First-principles data

crystal  space group  system  theory  remark  result
Pd5CuGa6  C2/m  neutral Ga vacancy (8-fold site), 36-atom cell  HSE06  doubtful: the average over energy may be far from the value at the Fermi level itself, and can even change the other way  electronic DOS in a window of about ±0.4 eV centered on the Fermi energy 0.229 states/eV per atom
HfMn4In  #216  neutral indium vacancy defect, 24-atom supercell  PBEsol  -  electronic DOS in a window of about ±0.4 eV centered on the Fermi energy 1.344 states/eV per atom; spin polarisation in the vicinity of the Fermi level 2.44 %; highest spin magnetic moment among all atomic sites 0.899 Bohr magnetons
InGaNAs  #25  neutral indium vacancy defect, 32-atom supercell  LDA  -  electronic DOS in a window of about ±0.4 eV centered on the Fermi energy 0.133 states/eV per atom
Ca8Pt5Au  I-4  Sc substituting for Ca (3-fold site), 1 in 16  r2SCAN  -  electronic DOS in a window of about ±0.4 eV centered on the Fermi energy 0.410 states/eV per atom
HfNi2ZnAl4  I4/mmm  -  r2SCAN+SOC  -  electronic DOS in a window of about ±0.4 eV centered on the Fermi energy 0.363 states/eV per atom
Hf5TaC2  P3m1  neutral H interstitial, 32-atom cell  HISS  -  electronic DOS in a window of about ±0.4 eV centered on the Fermi energy 0.485 states/eV per atom
PtBiSe  #31  -  LDA  doubtful: the average over energy may be far from the value at the Fermi level itself, and can even change the other way  electronic DOS in a window of about ±0.4 eV centered on the Fermi energy 0.451 states/eV per atom
A15 Ti3Au  -  vanadium dopant on a gold site, 1/8 substitution  AM05  -  electronic DOS in a window of about ±0.4 eV centered on the Fermi energy 1.284 states/eV per atom
VCrFeSi  #216  -  MS-B86bl  -  electronic DOS in a window of about ±0.4 eV centered on the Fermi energy 0.589 states/eV per atom; spin polarisation in the vicinity of the Fermi level -83.25 %; highest spin magnetic moment among all atomic sites 0.975 Bohr magnetons
Sc8Se3S3  #12  -  PBEsol  -  electronic DOS in a window of about ±0.4 eV centered on the Fermi energy 0.537 states/eV per atom; formation energy referenced to the Cmmm phases of Sc4S3 and Sc4Se3 13.23 meV atom⁻¹
Mg4Al7Ge  #5  dopant pair: middle  HSE06  -  electronic DOS in a window of about ±0.4 eV centered on the Fermi energy 0.378 states/eV per atom
La3Pt4Ga4  #12  -  HSE06  -  electronic DOS in a window of about ±0.4 eV centered on the Fermi energy 0.401 states/eV per atom